gaseous Nb(SiMe3)Cl4⁻, doublet, anion of: tetrachloro(trimethylsilyl)niobium
functional: ωB97X-D3(BJ)
largest Cl-Nb-Si angle: 108 degrees